DFT results

Q: What does r²SCAN with HSE06 band edges give for a B_i center in wurtzite GaN in P63mc, hexagonal (remark: a lower state may be missing; a charge may not be stable; such peaks were too low in GaN)?
A: The photoluminescence peak energy for radiative recombination of a valence-band hole with the defect in charge state 0 is 1.69 eV.

Task: estimate the r²SCAN with HSE06 band edges result for a Ru_Hf center in ferroelectric orthorhombic HfO2 (remark: such peaks were too low in GaN).
Answer: PL peak position for radiative electron capture by the 0 charge state 2.38 eV

Q: What does r²SCAN with HSE06 band edges give for a Si_i center in corundum-type Ga2O3 (remark: a lower state may be missing; an unsure finite-size correction; such peaks were too low in GaN)?
A: The photoluminescence peak energy for radiative recombination of a valence-band hole with the defect in charge state +2 is 1.92 eV.

Q: What does r²SCAN with HSE06 band edges give for Zr on Al's site in wurtzite AlN in P63mc (remark: such peaks were too low in GaN; this method missed its lab check on levels)?
A: The photoluminescence peak energy for radiative recombination of a valence-band hole with the defect in charge state 0 is 3.88 eV.